Calculated properties

- La2Pd4Sb3P (P-4m2): r2SCAN meta-GGA total DOS at the Fermi energy calculated with SOC 0.33 per eV per atom